Calculated properties

Formula  Space group  System  Method  Result
cristobalite-like germanium(IV) selenide  I-42d  bismuth-on-selenium substitution  HSE06 hybrid DFT  d_NN(Bi–Se) at q = +3 2.82 angstrom; off-centre displacement of the Bi atom at charge +3 1.87 angstrom; d_NN(Bi–Ge) at q = +1 2.76 angstrom; off-centre displacement of the Bi atom at charge +1 1.02 angstrom; d_NN(Bi–Ge) at q = 0 2.69 angstrom; off-centre displacement of the Bi atom at charge 0 0.59 angstrom
wurtzite CdSe  P63mc  Bi on Se's site  DD-RSH-CAM  d_NN(Bi–Se) at q = +5 2.72 angstrom; off-centre displacement of the Bi atom at charge +5 3.10 angstrom; d_NN(Bi–Se) at q = +3 2.75 angstrom; off-centre displacement of the Bi atom at charge +3 2.35 angstrom; d_NN(Bi–Cd) at q = +1 2.87 angstrom; off-centre displacement of the Bi atom at charge +1 0.07 angstrom